Computed values

Compound, Method, Remark, Result
interstitial H in amorphous In-Ga-Zn oxide (In:Ga:Zn = 1:4:1), HSE06, a learned potential made the glass; not checked against measurements; in r2SCAN it would probably ionise first at some sites; a larger cell would probably lower r2SCAN's barrier at some sites, "σ over sites of the lowest single-hop barrier for metal-bonded H to hydroxyl, charge -1 0.38 eV"
one F atom replacing one O atom in amorphous In-Ga-Zn oxide (In:Ga:Zn atomic ratio 2:2:1), r2SCAN, a learned potential made the glass; not checked against measurements; a lower hop is often missed; one hop doesn't show how mobile it is, "spread (standard deviation) across sites of the lowest one-hop diffusion barrier of F, charge +1 0.48 eV"
O interstitial in amorphous Ga-Zn-O (Ga:Zn = 1:2), r2SCAN, a learned potential made the glass; not checked against measurements; it may sooner change its charge at some sites; a lower hop is often missed, "standard deviation over sites of the lowest single-hop barrier (charge -2, the spare oxide ion moves on) 0.32 eV"
H_i in a-In-Sn-Zn-O (In:Sn:Zn = 3:1:2), HSE06 (relaxed in HSE06), a learned potential made the glass; not checked against measurements; only 6 of 18 sites gave a value; in r2SCAN it would probably ionise first at some sites; a larger cell would probably lower r2SCAN's barrier at most sites, "σ over sites of the lowest single-hop barrier for metal-bonded H to hydroxyl, charge -1 0.32 eV"
"O vacancy with two H inside, in amorphous InGaZnO (cation ratio In:Ga:Zn = 1:1:4)", r2SCAN, a learned potential made the glass; not checked against measurements, "standard deviation over sites of the lowest single-jump migration barrier (two metal–H to one metal–H plus OH, charge 0) 0.29 eV"
interstitial H in amorphous In-Sn-Zn oxide (In:Sn:Zn = 4:1:1), DD-PBE0, a learned potential made the glass; not checked against measurements; only 5 of 18 sites gave a value; in r2SCAN it would probably ionise first at some sites; a larger cell would probably lower r2SCAN's barrier at most sites, "σ over sites of the lowest single-hop barrier for metal-bonded H to hydroxyl, charge -1 0.36 eV"
interstitial Cl in amorphous In-Ga oxide (In:Ga = 2:1), HISS, a learned potential made the glass; not checked against measurements; a lower hop is often missed; one hop doesn't show how mobile it is; the sites that gave a value needn't be typical, "spread (standard deviation) across sites of the lowest one-hop diffusion barrier of Cl, charge -1 0.55 eV"
one Cl atom replacing one O atom in amorphous In-Ga-Zn oxide (In:Ga:Zn atomic ratio 2:1:2), HSE06 (relaxed in HSE06), a learned potential made the glass; not checked against measurements; a lower hop is often missed; one hop doesn't show how mobile it is; the sites that gave a value needn't be typical, "spread (standard deviation) across sites of the lowest one-hop diffusion barrier of Cl, charge +1 0.53 eV"
interstitial O in amorphous In-Ga-Zn oxide (In:Ga:Zn = 1:1:2), DD-PBE0, a learned potential made the glass; not checked against measurements; it may sooner change its charge at some sites; a lower hop is often missed, "standard deviation over sites of the lowest single-hop barrier (charge -2, the spare oxide ion moves on) 0.39 eV"